DFT results

According to r2SCAN, Mg2Hg3SeSTe3 (C2221) (on the lattice of Mg2Cd3SeSTe3) has an average nearest-neighbour interatomic distance of 2.686 angstrom and an avg. NN distance at the Hg site (4 neighbors) of 2.701 angstrom.
According to PBEsol, monoclinic Ba2BiO6Ta (under uniaxial strain of +2% in the [100] direction, other dimensions fixed) has an average nearest-neighbour interatomic distance of 2.170 angstrom, a shortest O–X distance (X in the first shell) of 2.000 angstrom and a distance from oxygen to the furthest atom in its first coordination sphere of 2.009 angstrom.
According to r2SCAN+D3(BJ), 4Hb-TaSe2 (P63/mmc) (+2.4% biaxial strain in the (10-10) plane, other dimensions held) has an average nearest-neighbour interatomic distance of 2.594 angstrom, a shortest Se–X distance (X in the first shell) of 2.591 angstrom and a distance from selenium to the furthest atom in its first coordination sphere of 2.615 angstrom.
According to r2SCAN, CoPt3Pd4 (C2/m) (on the lattice of CoPt3Ni4) has an average nearest-neighbour interatomic distance of 2.552 angstrom and an avg. NN distance at the Pd site (12 neighbors) of 2.623 angstrom.
At the HSE06+D3 level, Ga2O11Si4 (P-1) (at the lattice parameters of Al2Si4O11) shows an average nearest-neighbour interatomic distance of 1.630 angstrom and an avg. NN distance at the Ga site (5 neighbors) of 1.881 angstrom.
At the r2SCAN level, HgInLaS3 (Cmcm) (under uniaxial strain of +1% in the [100] direction, other dimensions fixed) shows an average nearest-neighbour interatomic distance of 2.595 angstrom, a shortest In–X distance (X in the first shell) of 2.787 angstrom and a distance from indium to the furthest atom in its first coordination sphere of 3.280 angstrom.
At the PBEsol level, cubic perovskite CaO3V (at the lattice parameters of SrVO3) shows an average nearest-neighbour interatomic distance of 2.070 angstrom and an avg. NN distance at the Ca site (12 neighbors) of 2.704 angstrom.
According to r2SCAN+rVV10, PbS (P21/m) (on the lattice of SnS) has an average nearest-neighbour interatomic distance of 2.668 angstrom and an avg. NN distance at the Pb site (5 neighbors) of 2.879 angstrom.
At the PBEsol level, F6FeRb (R-3) (at the lattice parameters of KFeF6) shows an average nearest-neighbour interatomic distance of 1.902 angstrom and an avg. NN distance at the Rb site (12 neighbors) of 2.899 angstrom.
At the PBEsol level, Al2Te3 (I41md) (at the lattice parameters of Ga2Te3) shows an average nearest-neighbour interatomic distance of 2.604 angstrom and an avg. NN distance at the Al site (4 neighbors) of 2.639 angstrom.
At the PBEsol level, GaAl3AsSb3 (P3m1) (+2% biaxial strain in the (10-10) plane, other dimensions held) shows an average nearest-neighbour interatomic distance of 2.617 angstrom, a shortest Sb–X distance (X in the first shell) of 2.661 angstrom and a distance from antimony to the furthest atom in its first coordination sphere of 2.719 angstrom.
According to HSE06, Fr3HBr2 (P-3m1) (on the lattice of Fr3HCl2) has an average nearest-neighbour interatomic distance of 3.452 angstrom and an avg. NN distance at the Br site (6 neighbors) of 3.619 angstrom.
According to PBEsol, C4CrHfNb2 (C2/m) (at the lattice parameters of TiCrNb2C4) has an average nearest-neighbour interatomic distance of 2.120 angstrom and an avg. NN distance at the Hf site (6 neighbors) of 2.194 angstrom.
According to r2SCAN, foordite Nb2O6Sn (+4.5% equibiaxial strain in (001), other strain components zero) has an average nearest-neighbour interatomic distance of 1.923 angstrom, a shortest Nb–X distance (X in the first shell) of 1.835 angstrom and a distance from niobium to the furthest atom in its first coordination sphere of 2.245 angstrom.
According to PBEsol, Ta4RhFe3 (P4/mmm) (+1.5% shear strain between [100] and [001]) has an average nearest-neighbour interatomic distance of 2.621 angstrom, a shortest Fe–X distance (X in the first shell) of 2.604 angstrom and a distance from iron to the furthest atom in its first coordination sphere of 2.702 angstrom.
According to r2SCAN+D3(BJ), Sn4Ta4TeSe3 (I4mm) (+2% biaxial strain in the (001) plane, other dimensions held) has an average nearest-neighbour interatomic distance of 2.763 angstrom, a shortest Ta–X distance (X in the first shell) of 2.664 angstrom and a distance from tantalum to the furthest atom in its first coordination sphere of 3.270 angstrom.
According to r2SCAN, C2GeSi7 (Cm) (at the lattice parameters of SnSi7C2) has an average nearest-neighbour interatomic distance of 2.131 angstrom and an avg. NN distance at the Ge site (4 neighbors) of 2.218 angstrom.
According to PBEsol, BiNaS2 (R-3m) (at the lattice parameters of AgBiS2) has an average nearest-neighbour interatomic distance of 2.766 angstrom and an avg. NN distance at the Na site (6 neighbors) of 2.761 angstrom.
At the PBEsol level, CuLi8 (C2/m) (at the lattice parameters of Ag8Cu) shows an average nearest-neighbour interatomic distance of 2.674 angstrom and an avg. NN distance at the Li site (12 neighbors) of 2.858 angstrom.
At the HSE06+D3 level, GeI3 (R-3) (at the lattice parameters of GeBr3) shows an average nearest-neighbour interatomic distance of 2.483 angstrom and an average distance from the I site to its first coordination shell of 2.498 angstrom.
According to r2SCAN+D3(BJ), C2CuF6O6S2 (P-1) (under uniaxial strain of -1.5% in the [010] direction, other dimensions fixed) has an average nearest-neighbour interatomic distance of 1.426 angstrom, a shortest S–X distance (X in the first shell) of 1.433 angstrom and a distance from sulfur to the furthest atom in its first coordination sphere of 1.460 angstrom.
According to r2SCAN, Ni2PdRhSi2 (P4mm) (at the lattice parameters of RhPdNi2Ge2) has an average nearest-neighbour interatomic distance of 2.379 angstrom and an avg. NN distance at the Si site (9 neighbors) of 2.481 angstrom.
According to HSE06, CdCu2SiTe4 (Ama2) (sheared by +2.25% between the [100] and [010] axes) has an average nearest-neighbour interatomic distance of 2.589 angstrom, a shortest Si–X distance (X in the first shell) of 2.536 angstrom and a distance from silicon to the furthest atom in its first coordination sphere of 2.555 angstrom.
At the r2SCAN level, modified spinel O4SiZn2 (-3.6% equibiaxial strain in (100), other strain components zero) shows an average nearest-neighbour interatomic distance of 1.761 angstrom, a shortest Si–X distance (X in the first shell) of 1.614 angstrom and a distance from silicon to the furthest atom in its first coordination sphere of 1.669 angstrom.
According to HSE06, CdRb2Sb2Sr (P-4m2) (at the lattice parameters of Rb2SrCdAs2) has an average nearest-neighbour interatomic distance of 3.211 angstrom and an avg. NN distance at the Sb site (4 neighbors) of 3.068 angstrom.
According to PBEsol, Ir2Ni3 (I4/mmm) (remark: doubtful) has an average nearest-neighbour interatomic distance of 2.519 angstrom and a unit-cell edge length c of 17.28 angstrom.
According to r2SCAN, Ge2MoNi2Pd (P4mm) (sheared by +3.6% between the [110] and [001] axes) has an average nearest-neighbour interatomic distance of 2.417 angstrom, a shortest Ge–X distance (X in the first shell) of 2.364 angstrom and a distance from germanium to the furthest atom in its first coordination sphere of 2.652 angstrom.
According to PBEsol, Ti5Ir7 (P-3m1) (on the lattice of Ti5Co7) has an average nearest-neighbour interatomic distance of 2.447 angstrom and an average distance from the Ir site to its first coordination shell of 2.540 angstrom.
At the r2SCAN level, C3Fe6N2 (R-3m) (at the lattice parameters of Al6C3N2) shows an average nearest-neighbour interatomic distance of 1.960 angstrom and an average distance from the Fe site to its first coordination shell of 1.973 angstrom.
At the r2SCAN level, AlCu2Sc2 (P4/mbm) (at the lattice parameters of Sc2Cu2In) shows an average nearest-neighbour interatomic distance of 2.676 angstrom and an avg. NN distance at the Al site (14 neighbors) of 3.128 angstrom.
At the r2SCAN level, AgAu2CuIn4Te8 (Amm2) (+3% equibiaxial strain in (001), other strain components zero) shows an average nearest-neighbour interatomic distance of 2.774 angstrom, a shortest Ag–X distance (X in the first shell) of 2.817 angstrom and a distance from silver to the furthest atom in its first coordination sphere of 2.822 angstrom.
According to r2SCAN, Heusler InNi2U (+3.6% equibiaxial strain in (001), other strain components zero) has an average nearest-neighbour interatomic distance of 2.848 angstrom, a shortest Ni–X distance (X in the first shell) of 2.848 angstrom and a distance from nickel to the furthest atom in its first coordination sphere of 2.848 angstrom.